Computed values

Calculations on a rhodium dopant on a titanium site (RhTi) in ilmenite-type magnesium titanate (1 in 8) with r2SCAN+rVV10 yield a net magnetic moment of the simulation cell (spin only) of 1 μ_B and a maximum local spin moment of 0.537 μ_B.
Calculations on a tin dopant on a gallium site (SnGa) (site 3 of 3) in As1 Ga7 P6 (R3) (1 in 14) with HSE06 (remark: doubtful: it includes the strain energy of another functional's geometry) yield an energy of substitution of 2.32 eV.
Calculations on Al1 Ga4 Sb3 Se3 (Pmm2) with r²SCAN (remark: doubtful) yield an electron effective mass m* of 0.13 m₀.
With HSE06, we obtain for Sb substituting for Se in ZnAlAsSe (R3m) (1 in 7) (remark: doubtful: a missing or small moment may come from starting with too little spin, or none) a calculated largest gap near E<sub>F</sub> of 2.247 eV, a net magnetic moment of the simulation cell (spin only) of 0.000 μ_B and a maximum local spin moment of 0.000 μ_B.
With r²SCAN, we obtain for the (100) face of Au2 Sc1 Y2 (P4/mbm) (11.9 Å film) a vacuum work function of 3.30 eV.
Calculations on a copper dopant on a platinum site (CuPt) (next to 4 Co and 8 Fe) in Co1 Fe4 Pt3 (C2/m) (1 in 12) with r²SCAN (remark: doubtful: the cells may differ in a second way, such as a distortion that only some of them made, so their differences needn't come from the stated change) yield an energy of substitution of 0.75 eV.
With r²SCAN, we obtain for Al5 Nb1 Ti2 (I4/mmm) a lattice constant a of 3.933 Å and a c lattice constant of 16.42 Å.
Calculations on Sr substituting for La in a sheet of LaTlI (1 in 8) with r2SCAN+D3(BJ) (remark: doubtful: it includes the strain energy of another functional's geometry) yield an energy of substitution of 0.15 eV.